Simulation summary

When neutral antisite nickel on the sulfur sublattice (Ni_S) (next to 1 Co, 1 Cu and 2 Ni) in CuCoNiS₄ in Imma, No. 74 (28-atom supercell, referenced to the pure elements) is calculated with MACE-MPA-0 (machine-learned potential), the energy of formation is 2.36 eV.
We ran DFT-r2SCAN on a neutral copper-site vacancy (V_Cu) in Li₅CuO₄ in C2/m, No. 12 (40-atom supercell, referenced to the pure elements) and found that its energy of formation is 5.70 eV.
When a neutral nitrogen-site vacancy (V_N) (site 2 of 7) in Ga₄Al₄N₇P in Cm, No. 8 (32-atom supercell, referenced to the pure elements) is calculated with DFT-r2SCAN, the energy of formation is 4.37 eV.
When a neutral gold-site vacancy (V_Au) (next to 6 Ba and 1 Pd) in Ba₆PdAu₂Ag in R3, No. 146 (30-atom supercell, referenced to the pure elements) is calculated with vdW-DF-cx (remark: doubtful: it includes the strain energy of another functional's geometry), the energy of formation is 1.31 eV.
When a neutral O vacancy (next to 1 Fe) in LiSr4Fe3O12 in Im-3m (40-atom cell, from the pure elements) is calculated with DFT-r2SCAN, the energy of formation is -0.16 eV.
We ran DFT-r2SCAN on a neutral palladium-site vacancy (V_Pd) (site 3 of 4) in MnPd₉Ga₂ in P4/mmm, No. 123 (48-atom supercell, referenced to the pure elements) (remark: not the ground state) and found that its energy of formation is 0.98 eV.
When a neutral Ga vacancy (site 1 of 2) in ScInGaN3 in C2 (36-atom cell, from the pure elements) is calculated with DFT-HSE06 (remark: doubtful: it includes the strain energy of another functional's geometry), the energy of formation is 6.55 eV.
When a neutral Al vacancy in TiWMoAl in F-43m (32-atom cell, from the pure elements) is calculated with DFT-HSE06 (remark: doubtful: it includes the strain energy of another functional's geometry), the energy of formation is 2.03 eV.
When neutral antisite aluminum on the scandium sublattice (Al_Sc) in ScCoAl₅ in P4/mmm, No. 123 (28-atom supercell, referenced to the pure elements) is calculated with rMS-RPBEl, the energy of formation is 2.69 eV.
When neutral antisite zinc on the scandium sublattice (Zn_Sc) in ScZnRhO₄ in Imma, No. 74 (28-atom supercell, referenced to the pure elements) is calculated with PET-OMat-S+D3(BJ) (machine-learned potential), the energy of formation is 5.86 eV.
When a neutral aluminum-site vacancy (V_Al) (next to 11 Al and 1 Cu) in CuAl₇ in P1, No. 1 (copper-rich, 32 atoms/cell) is calculated with DFT-HSE06 (remark: doubtful: it includes the strain energy of another functional's geometry), the energy of formation is 0.51 eV.
We ran DFT (LDA) on a neutral phosphorus-site vacancy (V_P) (4-fold site) in La₂Ni₄AlP₃ in P4̄m2, No. 115 (30-atom supercell, referenced to the pure elements) (remark: doubtful: it includes the strain energy of another functional's geometry) and found that its energy of formation is 3.60 eV.